Simulation summary

With DFT-r2SCAN, we obtain for the F interstitial (F_i) in trigonal diniobium nitride (Nb2N) (P-31m) (another low site, F next to 6 Nb and 8 N, 2.18 Å from the nearest ideal Nb site) a lowest of the three local vibrational mode energies of F (host atoms fixed) of 17 meV, an intermediate ħω of the three localized F modes in a rigid host lattice of 17 meV and a highest vibrational mode energy ħω of F (host atoms fixed) of 43 meV.